Calculated properties

Sm2O2Se in P-3m1, #164 by r2SCAN+rVV10 (remark: 4f moments left out) => total magnetic moment per atom 0.0 μB/atom